Q: What does RPBE give for the Σ57 (774)[1-10] symmetric tilt grain boundary in bcc Ta (remark: not checked against measurements)?
A: The interfacial work of separation is 3.65 J m⁻².

Q: What does RPBE give for the fcc Ir(111) junction with an N areal density of 3.5 × 10¹⁸ m⁻² between the two Ir leads (listed from the bottom up, close-packed rows parallel, the two leads aligned) (remark: the same calculation in r2SCAN missed its lab check; an idealized interface)?
A: The work of separation along the weakest cleavage plane is 2.62 J m⁻².

Q: What does DFT-PBEsol give for the Σ83 (735)[11-2] symmetric tilt grain boundary in rock-salt TiC (remark: not checked against measurements)?
A: The interfacial work of separation is 4.10 J m⁻².

Task: estimate the DFT-r2SCAN result for the Σ3 (7 7 -11)/(-5 -5 13)[1-10] asymmetric tilt grain boundary in fcc Al (remark: not checked against measurements).
Answer: interfacial work of separation 1.64 J m⁻²

Q: What does RPBE give for CsCl-type IrAl(110) with 7.9 O/nm² at its interface with another CsCl-type IrAl(110) (listed from the bottom up, close-packed rows parallel) (remark: the same calculation in r2SCAN missed its lab check; an idealized interface; a lower structure may exist)?
A: The work of separation along the weakest cleavage plane is 2.12 J m⁻².

Task: estimate the RPBE result for hcp-Hf symmetric tilt GB, GB plane (11-27), tilt axis [1-100] (remark: not checked against measurements; may depend on the cell's size).
Answer: interfacial work of separation 2.74 J m⁻²

Task: estimate the RPBE result for the (211) twin boundary in θ-CuAl2 (remark: not checked against measurements).
Answer: interfacial work of separation 1.75 J m⁻²

Q: What does DFT-r2SCAN give for a (31-41) twin boundary in hcp ruthenium (remark: not checked against measurements)?
A: The interfacial work of separation is 4.94 J m⁻².